DFT results

With SCAN+rVV10, we obtain for Mo3Ti (Fm-3m) (remark: doubtful: it includes the strain energy of another functional's geometry) an energy of formation of -0.12 eV per atom.